[r2SCAN+U] VMg5O6 [P2/m, No. 10]: largest local moment = 2.20 Bohr magnetons, saturation magnetic polarisation J_s = 0.00 T, energy of the lowest non-ferromagnetic order relative to the ferromagnetic state = -143 meV per magnetic atom
[HSE06] MoCaO3 [Pnma, No. 62]: theoretical smallest direct gap = 1.28 eV